First-principles data

Crystal  Symmetry  Case  Theory  Density of states N(E) averaged over approximately E_F ± 0.2 eV [states/eV per atom]
MoAs  P63/mmc  on the lattice of MoP  GGA-PBE  0.406
rhombohedral In2PSb  #160  pressurized to 8 GPa  r²SCAN  0.017